According to r²SCAN, Nb2Mn2Fe2Si5 (space group Ibam) has a bulk modulus of 166 GPa.
At the r²SCAN level, ScInO3 (space group R-3) shows a bulk modulus of 183 GPa.
According to r²SCAN, LaBiFe2O6 (space group Pmc21) has a bulk modulus of 177 GPa.
According to r²SCAN, MgTi2V2N5 (space group C2/m) has a bulk modulus of 254 GPa.
At the r²SCAN level, La3Co4Ni11 (space group Cmmm) shows a bulk modulus of 139 GPa.
At the r²SCAN level, NiAs-type TiSe (space group P63/mmc) shows a bulk modulus of 80 GPa.
According to r²SCAN, rhombohedral K2Sn2O3 has a bulk modulus of 33 GPa.
According to r²SCAN, K2TlBi2F10 (space group Pmmm) has a bulk modulus of 63 GPa.
Experimentally, SbO2 (β) has a bulk modulus of 105 GPa. According to r²SCAN, SbO2 (space group Cc) has a bulk modulus of 28 GPa.
At the r2SCAN+rVV10 level, AgAu6Zn2Al (space group P4/mmm) shows a bulk modulus of 146 GPa.
According to r2SCAN+rVV10, CsCuPo3Se (space group P212121) has a bulk modulus of 20 GPa.
According to r²SCAN, Ra2SiO4 (space group Pnma) has a bulk modulus of 76 GPa.
According to r²SCAN, MnPd2 (space group P-3m1) has a bulk modulus of 148 GPa.
At the r²SCAN level, MgBePN3 (space group Cc) shows a bulk modulus of 196 GPa.
At the r²SCAN level, Nb3Fe3B (space group Fd-3m) shows a bulk modulus of 178 GPa.
At the PBEsol level, Sc2Co4SnGe (space group P4/mmm) shows a bulk modulus of 166 GPa.